According to hybrid DFT (HSE06), interstitial O near the interface of amorphous HfO2 on amorphous In2O3 (0.3 Å into the amorphous HfO2 from interface 2, bonded to 1 Hf + 2 O at charge +2, bonded to 3 Hf at charge -2) (remark: one site in one model; a metastable level; the glass itself may hold the carrier; this method missed its lab check; includes rebonding) has a vertical level above valence band of amorphous In2O3 (charge +1 to 0) of 2.32 eV, a relaxation energy after the vertical transition (charge +1 to 0) of 1.99 eV and a mass-weighted displacement ΔQ between the charge states (+1/0) of 13.3 amu^½ Å.